Ca8Bi3AsO2 (space group Amm2, orthorhombic)
functional: DFT-r2SCAN
avg. distance from As to its 9 NNs: 3.206 angstrom

Mg4Hf4Sb3As (space group Amm2)
functional: DFT-r2SCAN
avg. distance from As to its 9 NNs: 2.951 angstrom